First-principles data

We ran r2SCAN on an In atom (bonded to 6 O; to 5 O without the defect; 3.72 Å from the defect) at an O vacancy holding one H (charge -1; as H on metal; the missing O was bonded to 1 In, 2 Ga and 1 Zn; nearest metals Ga at 1.8 Å, In at 1.9 Å, Ga at 2.3 Å, Zn at 2.3 Å and Ga at 3.5 Å) in amorphous In-Ga-Zn oxide (In:Ga:Zn = 3:2:1) (remark: not checked against measurements; a learned potential made the glass; metals trap two of the electrons, and in HSE06 such forms are almost never as stable as charge +1; without the cell's charged background, about 0.2 eV higher per unit of positive charge; with the core hole its sign may differ) and found that its initial-state ΔBE(In 1s) vs. the In mean in the defect-free film is -0.10 eV and its In 1s binding energy shift without final-state effects, relative to the same atom in the absence of the defect is 0.02 eV.